Simulation summary

Q: What does MACE-MPA-0 (machine-learned potential) give for Al4PAs3 in R3m?
A: The formation energy is -0.5 eV per atom.

Q: What does revTPSS give for vanadium platinum nickel silicide (VPtNi2Si4) in Pm?
A: The density of states within about 0.2 eV of the Fermi level is 0.482 states/eV per atom, the spin polarisation near the Fermi level is -0.19 % and the largest spin moment on one atom is 0.792 μB.

Q: What does HSE06@PBE give for berlinite (aluminum orthophosphate) (-4.5% strain along [11-20], no Poisson relaxation)?
A: The calculated band gap is 7.7 eV.
Experiment gives unstrained AlPO4 (phase not stated) an optical gap of 8.1 eV.

Q: What does DFT (PBEsol) give for Ta5N6 in P63/mcm?
A: The lattice constant a is 5.171 Å, the lattice constant c is 10.35 Å, the density is 13.70 g/cm³, the mean distance to the nearest neighbour is 2.138 Å, the shortest distance from N to its first shell of neighbours is 2.126 Å and the longest distance from N to its first shell of neighbours is 2.189 Å.
In the lab, Ta5N6 (P63/mcm) shows a = 5.213, c = 10.426 Å (hexagonal).